{"formula": "pyrochlore V2Y2O7", "case": "Mg replacing vanadium, 1 in 8", "xc": "r2SCAN+rVV10", "substitution energy [eV]": 0.53}
{"formula": "rhombohedral ZnCuNiSr", "sg": "R3m", "case": "Li replacing Zn, 1 in 8", "xc": "HSE06", "remark": "doubtful: it includes the strain energy of another functional's geometry", "substitution energy [eV]": 0.73}
{"formula": "orthorhombic RuPuB4", "sg": "Cmmm", "case": "Hf replacing Pu, 1 in 4", "xc": "PET-OMat-S (machine-learned potential)", "remark": "not the ground state", "substitution energy [eV]": -0.01}
{"formula": "trigonal Al6Cu3Rh", "sg": "P3m1", "case": "In replacing Al (site 1 of 6), 1 in 18", "xc": "r2SCAN+SOC", "substitution energy [eV]": 0.60}
{"formula": "rhombohedral Sc3C2", "sg": "R-3c", "case": "Ti replacing Sc, 1 in 18", "xc": "optB88-vdW", "remark": "doubtful: it includes the strain energy of another functional's geometry", "substitution energy [eV]": -0.02}
{"formula": "monoclinic TiZrSe4", "sg": "P2/m", "case": "Sc replacing Zr, 1 in 4", "xc": "LDA", "remark": "doubtful: it includes the strain energy of another functional's geometry", "substitution energy [eV]": -0.17}
{"formula": "HfZrSn2Se8", "sg": "P3m1", "case": "S substituting for Se (site 7 of 8), 1 in 32", "xc": "r²SCAN", "remark": "doubtful: it includes the strain energy of another functional's geometry", "substitution energy [eV]": -0.38}
{"formula": "w-BN", "sg": "P63mc", "case": "Cu substituting for B, 1 in 24", "xc": "r2SCAN-L", "remark": "doubtful: it includes the strain energy of another functional's geometry", "substitution energy [eV]": 7.92}
{"formula": "α-PbO2-type germanium oxide", "case": "vanadium replacing Ge, 1 in 8", "xc": "HSE06", "remark": "doubtful: it includes the strain energy of another functional's geometry", "substitution energy [eV]": -2.57}
{"formula": "orthorhombic NiMoP", "sg": "Pnma", "case": "Cr replacing Mo, 1 in 8", "xc": "HSE06", "remark": "doubtful", "substitution energy [eV]": -0.29}
{"formula": "cubic Li3Na5", "sg": "Im-3m", "case": "Hf replacing Na (next to 8 Na), 1 in 20", "xc": "OFR2", "remark": "doubtful: the cell isn't fully relaxed", "substitution energy [eV]": 3.37}
{"formula": "monoclinic Sc5GeS5", "sg": "C2/m", "case": "N replacing S (site 2 of 3), 1 in 20", "xc": "PBEsol", "substitution energy [eV]": 1.43}
{"formula": "trigonal TiHfAsP", "sg": "P-3m1", "case": "Pb replacing As, 1 in 8", "xc": "optB88-vdW", "remark": "doubtful: it includes the strain energy of another functional's geometry", "substitution energy [eV]": 2.41}
{"formula": "tetragonal In2MgGeN4", "sg": "I-42m", "case": "Cu replacing Mg, 1 in 5", "xc": "PET-OMat-S (machine-learned potential)", "substitution energy [eV]": 3.43}
{"formula": "rhombohedral InPd2RhSc4", "sg": "R-3m", "case": "Au replacing Pd, 1 in 8", "xc": "PBEsol", "substitution energy [eV]": 0.11}
{"formula": "MnCo2Al", "sg": "Fm-3m", "case": "Fe substituting for Co, 1 in 16", "xc": "PBEsol", "remark": "doubtful", "substitution energy [eV]": 0.40}
{"formula": "4Hb-tantalum(IV) sulfide", "case": "N replacing S (site 1 of 2), 1 in 24", "xc": "OFR2", "remark": "doubtful: it includes the strain energy of another functional's geometry", "substitution energy [eV]": 0.46}
{"formula": "rock salt indium(III) phosphide", "case": "Mg replacing In, 1 in 16", "xc": "MACE-MPA-0 (machine-learned potential)", "substitution energy [eV]": -0.58}
{"formula": "trigonal SnGe5Se5Te", "sg": "P3m1", "case": "In replacing Sn, 1 in 4", "xc": "HSE06", "substitution energy [eV]": 0.08}
{"formula": "cubic SnZnCu4", "sg": "F-43m", "case": "As replacing Sn, 1 in 4", "xc": "HSE06", "remark": "doubtful", "substitution energy [eV]": 0.56}
{"formula": "monoclinic SnGe6Si9", "sg": "Pm", "case": "Ga replacing Si (site 1 of 9), 1 in 18", "xc": "MS-B86bl", "remark": "doubtful: it includes the strain energy of another functional's geometry", "substitution energy [eV]": 0.33}
{"formula": "Sn3Ge3Si8", "sg": "R3m", "case": "As substituting for Ge (site 3 of 3), 1 in 9", "xc": "GAM", "remark": "doubtful: it includes the strain energy of another functional's geometry", "substitution energy [eV]": 0.81}
{"formula": "monoclinic SnSi2N4", "sg": "Pm", "case": "Cr replacing Si (site 3 of 4), 1 in 8", "xc": "PET-OMat-S (machine-learned potential)", "substitution energy [eV]": 2.78}
{"formula": "tetragonal NbTi4C4", "sg": "I4/m", "case": "N replacing C, 1 in 16", "xc": "PBEsol", "substitution energy [eV]": -2.19}